Computed values

When PtAu3 intermetallic (P-6m2, hexagonal) is calculated with LDA, the theoretical E_gap is 0.00 eV.

When hafnium titanium gallium carbide (HfTiGaC) (P-3m1, trigonal) is calculated with PBEsol, the min. optical phonon freq. at Γ (imag. as negative) is 72.18 cm⁻¹, the basal-plane ρe-ph at 300 K is 12.14 μΩ-cm, the phonon resistivity ρph parallel to c at T = 300 K is 71.71 μΩ-cm, the λ is 0.210 and the electronic mean free path ℓ at 300 K is 10.36 nm.

When cesium silver osmium oxide (CsAgOsO4) (I-4, tetragonal) (using the CsNaOsO4 cell parameters) is calculated with r2SCAN+D3(BJ), the theoretical E_gap is 0.97 eV.

We ran HSE06 on magnesium bismuth oxide (MgBi4O8) (P-1, triclinic) and found that its min. optical phonon freq. at Γ (imag. as negative) is 27.37 cm⁻¹.

We ran SevenNet-l3i5 (machine-learned potential) on CaNi2AgZn2 intermetallic (P-3m1, trigonal) and found that its atomic volume is 17.1 Å³ per atom.

When L10 IrMn (P4/mmm, tetragonal) (uniaxially strained by +2.25% along [001]) is calculated with PBEsol+SOC, the density of electronic states g(E) within roughly 0.4 eV on either side of the Fermi level is 1.114 states/eV per atom, the highest spin moment of any atom is 2.586 μ_B and the maximum absolute m_orb over all atomic sites is 0.085 μ_B.

When Hg2SnSiP4 (I-4, tetragonal) is calculated with r2SCAN+SOC, the hole effective mass mh* harmonically averaged over directions is 0.190 mₑ.

We ran PBEsol on MgGeN2 (R-3m, rhombohedral) and found that its hole effective mass mh* harmonically averaged over directions is 0.693 mₑ, its Hill-averaged shear modulus GH is 153.5 GPa, its VRH Young's modulus is 366.6 GPa, its C11 is 458.9 GPa and its C12 is 116.7 GPa.

We ran TASK on platinum mercury fluoride (PtHgF6) (R-3, rhombohedral) (remark: doubtful) and found that its hole effective mass mh* harmonically averaged over directions is 3.093 mₑ.

When TaCu2Al (Cmmm) is calculated with HSEsol+SOC, the atomic volume is 13.6 Å³ per atom.

When V4CuZn intermetallic (P4/mmm, tetragonal) is calculated with r2SCAN, the density of electronic states g(E) within roughly 0.2 eV on either side of the Fermi level is 0.715 states/eV per atom.

We ran r2SCANh on MgSbO2F (P2_1/m, monoclinic) (uniaxially strained by +2% along [001]) and found that its theoretical E_gap is 4.42 eV.

When FeIr4 intermetallic (R-3m, rhombohedral) is calculated with SevenNet-l3i5 (machine-learned potential), the bulk modulus B is 269 GPa.

We ran r2SCAN on In3B3As2Sb4 (P3m1, trigonal) (remark: without LO-TO splitting) and found that its maximum zone-center phonon frequency (no LO-TO splitting) is 653 cm⁻¹.

When Mg2PtPd intermetallic (Cmmm, orthorhombic) is calculated with PET-MAD-S 1.6 (machine-learned potential) (remark: without LO-TO splitting), the maximum zone-center phonon frequency (no LO-TO splitting) is 300 cm⁻¹.

We ran PET-MAD-S 1.6 (machine-learned potential) on ordered CdS0.625Te0.375 (P3m1, trigonal) and found that its C44 is 12.75 GPa, its ν_VRH is 0.362, its isotropic aggregate VP is 3.667 km/s, its polycrystalline transverse sound velocity is 1.704 km/s and its Debye temperature from elastic constants is 186.7 K.

We ran PBEsol on WSe3 (Pbcm) and found that its bulk modulus B is 8 GPa.

We ran B3LYP on sodium lanthanum indium telluride (NaLa2InTe4) (P2/m, monoclinic) and found that its atomic volume is 38.7 Å³ per atom.

We ran BEEF-vdW on CaAu2AgZn2 intermetallic (P-3m1, trigonal) and found that its density of electronic states g(E) within roughly 0.2 eV on either side of the Fermi level is 0.386 states/eV per atom.

When Mo2SnS6 (P-3m1) (on the lattice of Hf2SnS6) is calculated with rVV10, the min. optical phonon freq. at Γ (imag. as negative) is 16.57 cm⁻¹.

When Pb3SnSSe3 (Cm, monoclinic) is calculated with r2SCAN (remark: doubtful), the electron effective mass m* is 0.22 mₑ.

We ran r2SCAN on Ga3B2As5 (I-4m2) and found that its atomic volume is 18.8 Å³ per atom.

When Lu2AsBi (R-3m, rhombohedral) (-1.2% isotropic strain within the (0001) plane) is calculated with r2SCAN, the density of electronic states g(E) within roughly 0.2 eV on either side of the Fermi level is 0.149 states/eV per atom, the energy relative to the unstrained structure is 3.103 meV per atom and the half-trace of the in-plane stress tensor (compression negative) is -1.593 GPa.

We ran rVV10 on hafnium zirconium niobium telluride (HfZrNbTe6) (P3m1, trigonal) and found that its atomic volume is 30.0 Å³ per atom.